Computed values

With PBEsol, we obtain for rutile TiO₂ with 2 Ti replaced by Ga and 1 by Mo in a supercell of 16 formula units (lowest arrangement found, stress-free, space group Cm, the ideal rutile cell's axes a ≤ b) (remark: not checked against measurements) an a of 4.602 angstrom, a b lattice parameter of 4.602 angstrom, a c-axis length of 2.942 angstrom, a volume per f.u. of 31.16 Å3 and a maximum deviation of the cell angles from 90° of 0.3 deg.
Calculations on layered hexagonal (held flat) GaN with Ca on 8.33% of the cation sites and Zr on 8.33% of the cation sites (clamped to the wurtzite phase's (0001) plane at +2% biaxial strain, one quasi-random Ga40Ca4Zr4N48 cell) with LDA (remark: not checked against measurements) yield a lattice constant a of 3.304 angstrom and a unit-cell parameter c of 4.781 angstrom.
With r2SCAN+rVV10, we obtain for rock salt GaN with P on 4.17% of the anion sites (stress-free, Ga48P2N46 cell) (remark: not checked against measurements) a lattice constant a of 4.368 angstrom.
With r2SCAN+rVV10, we obtain for anatase TiO2 with 1 Lu for Ti and 1 Ta for Ti in 16 formula units (lowest arrangement found, stress-free, space group Pm, the ideal anatase cell's axes a ≤ b) (remark: not checked against measurements) an a of 3.797 angstrom, a b lattice parameter of 3.807 angstrom, a c-axis length of 9.671 angstrom, a volume per f.u. of 34.94 Å3 and a maximum deviation of the cell angles from 90° of 0.1 deg.
Calculations on Pca2₁ Hf₀.₅Zr₀.₅O₂ with Sr on 6.25% and Ta on 12.5% of the cation sites (stress-free, one quasi-random Hf13Zr13Ta4Sr2O64 cell) with HSE06 (remark: not checked against measurements) yield a lattice constant a of 5.278 angstrom, a unit-cell parameter b of 5.056 angstrom and a unit-cell parameter c of 5.111 angstrom.
Calculations on perovskite BaZrO3 with 1 Mg for Zr and 2 Nb for Zr in 8 formula units (lowest arrangement found, stress-free, space group P4/m, pseudocubic axes a ≤ b ≤ c) with PBEsol (remark: not checked against measurements) yield an a of 4.141 angstrom, a b lattice parameter of 4.141 angstrom, a c-axis length of 4.141 angstrom, a volume per f.u. of 70.99 Å3 and an average inter-octahedral bond angle at the shared anions of 175.1 deg.
With r2SCAN+rVV10, we obtain for (Bi, Li) co-doped BaZrO₃ perovskite (1 Bi and 1 Li on Ba sites per 8 f.u.) (lowest arrangement found, stress-free, space group P4mm, pseudocubic axes a ≤ b ≤ c) (remark: not checked against measurements) an a of 4.180 angstrom, a b lattice parameter of 4.180 angstrom, a c-axis length of 4.185 angstrom, a volume per f.u. of 73.13 Å3 and an average inter-octahedral bond angle at the shared anions of 168.2 deg.
Calculations on Al₀.₇₅Sc₀.₂₅N, layered hexagonal, buckling suppressed by constraint, Si dopant on 6.25% and compensating V_cation on 2.08% of cation sites (clamped to the wurtzite phase's (0001) plane at -1% biaxial strain, one quasi-random Al32Sc12Si3N48 cell) with r2SCAN+rVV10 (remark: not checked against measurements) yield a lattice constant a of 3.180 angstrom and a unit-cell parameter c of 4.558 angstrom.
Calculations on (Sr, Si) co-doped layered hexagonal GaN with 8.33% Sr and 8.33% Si on the cation sites, layers held flat (stress-free, one quasi-random Ga40Sr4Si4N48 cell) with r²SCAN (remark: not checked against measurements) yield a lattice constant a of 3.386 angstrom and a unit-cell parameter c of 4.686 angstrom.
With PBEsol, we obtain for NaCl-type Zn₀.₆₇Mg₀.₃₃O with In on 8.33% of cation sites, compensated by 4.17% cation-site vacancies (stress-free, one quasi-random Zn26Mg16In4O48 cell) (remark: not checked against measurements) a lattice constant a of 4.282 angstrom.
With r²SCAN, we obtain for Sr/Ti co-doped zinc-blende GaN (16.7% Sr and 16.7% Ti, as fractions of cation sites) (stress-free, one quasi-random Ga32Sr8Ti8N48 cell) (remark: not checked against measurements) a lattice constant a of 4.683 angstrom.
With r²SCAN, we obtain for Pca2₁ HfO₂ with Sc on 12.5% and W on 6.25% of the cation sites (stress-free, one quasi-random Hf26Sc4W2O64 cell) (remark: not checked against measurements) a lattice constant a of 5.252 angstrom, a unit-cell parameter b of 5.016 angstrom and a unit-cell parameter c of 5.051 angstrom.
Calculations on a Ruddlesden-Popper Sr₄Ti₃O₁₀ supercell (2 f.u.) containing 1 La and 1 Na on the Sr sublattice (lowest arrangement found, stress-free, space group P1, the ideal Ruddlesden-Popper cell's axes a ≤ b) with PBEsol (remark: not checked against measurements; the Ruddlesden-Popper cell can't hold tilts that may lower it) yield an a of 3.869 angstrom, a b lattice parameter of 3.872 angstrom, a c-axis length of 28.059 angstrom, a volume per f.u. of 210.22 Å3, an average inter-octahedral bond angle at the shared anions of 169.2 deg and a maximum deviation of the cell angles from 90° of 0.1 deg.
With LDA, we obtain for (Mg, Si) co-doped layered hexagonal Al₀.₆₇Sc₀.₃₃N with 2.08% Mg and 2.08% Si on the cation sites, layers held flat (stress-free, one quasi-random Al30Sc16SiMgN48 cell) (remark: not checked against measurements) a lattice constant a of 3.412 angstrom and a unit-cell parameter c of 4.222 angstrom.
With r2SCAN+rVV10, we obtain for rock salt-type AlN:Ga,Lu (12.5% Ga, 12.5% Lu, relative to all cations) (stress-free, one quasi-random Al36Ga6Lu6N48 cell) (remark: not checked against measurements) a lattice constant a of 4.173 angstrom.
Calculations on Sr/Ge co-doped zinc-blende GaN (8.33% Sr and 8.33% Ge, as fractions of cation sites) (stress-free, one quasi-random Ga40Sr4Ge4N48 cell) with LDA (remark: not checked against measurements) yield a lattice constant a of 4.532 angstrom.
Calculations on cerium-doped zinc blende ZnO, 2.08% of cation sites, with vacancy compensation on 2.08% of cation sites (stress-free, one quasi-random Zn46CeO48 cell) with r²SCAN (remark: not checked against measurements) yield a lattice constant a of 4.555 angstrom.
With r²SCAN, we obtain for Mg/Sn co-doped zinc-blende AlN (25% Mg and 25% Sn, as fractions of cation sites) (stress-free, one quasi-random Al24Mg12Sn12N48 cell) (remark: not checked against measurements) a lattice constant a of 4.590 angstrom.
With LDA, we obtain for rocksalt Al₀.₇₅Sc₀.₂₅N co-doped with 4.17% Ca on the cation sublattice and 4.17% O on the anion sublattice (stress-free, one quasi-random Al34Sc12Ca2N46O2 cell) (remark: not checked against measurements) a lattice constant a of 4.171 angstrom.
Calculations on (La, Na) co-doped BaTiO₃ perovskite (1 La and 1 Na on Ba sites per 8 f.u.) (lowest arrangement found, stress-free, space group Cm, pseudocubic axes a ≤ b ≤ c) with PBEsol (remark: not checked against measurements) yield an a of 3.948 angstrom, a b lattice parameter of 3.964 angstrom, a c-axis length of 3.964 angstrom, a volume per f.u. of 62.02 Å3, an average inter-octahedral bond angle at the shared anions of 172.5 deg and a maximum deviation of the cell angles from 90° of 0.2 deg.
Calculations on layered hexagonal (held flat) BeO with Zn on 16.7% of the cation sites (stress-free, one quasi-random Be40Zn8O48 cell) with LDA (remark: not checked against measurements) yield a lattice constant a of 2.783 angstrom and a unit-cell parameter c of 4.819 angstrom.
With PBEsol, we obtain for rock salt-type AlN:Ca,Sn (8.33% Ca, 8.33% Sn, relative to all cations) (stress-free, one quasi-random Al40Ca4Sn4N48 cell) (remark: not checked against measurements) a lattice constant a of 4.177 angstrom.
Calculations on wurtzite-structure GaN containing 4.17 at.% beryllium and 4.17 at.% hafnium relative to total cations (stress-free, one quasi-random Ga44Be2Hf2N48 cell) with r2SCAN+rVV10 (remark: not checked against measurements) yield a lattice constant a of 3.179 angstrom and a unit-cell parameter c of 5.163 angstrom.
Calculations on NaCl-type ZnO with Ce on 4.17% of cation sites, compensated by 4.17% cation-site vacancies (stress-free, one quasi-random Zn44Ce2O48 cell) with LDA (remark: not checked against measurements) yield a lattice constant a of 4.240 angstrom.